Computed values

- PbCdSn2Se4 (Pmmm), point defect Va_Sn⁰, relative to the pure elements, supercell of 32 atoms: DFT (LDA) (remark: doubtful: it includes the strain energy of another functional's geometry) defect formation energy 1.23 eV
- La3GaO (P4/mmm), point defect Ga_i⁰, relative to the pure elements, supercell of 25 atoms: r²SCAN+SOC (remark: doubtful: it includes the strain energy of another functional's geometry) defect formation energy 0.44 eV
- PdZn7 (Fm-3m), neutral Zn vacancy (next to 2 Pd and 10 Zn), 32-atom cell, Pd-rich: DFT (PBEsol) (remark: doubtful) defect formation energy 0.21 eV
- Pd9Cu2Zn (P4/mmm), point defect H_i⁰, relative to the pure elements, supercell of 48 atoms: SOGGA (remark: doubtful: it includes the strain energy of another functional's geometry) defect formation energy -0.44 eV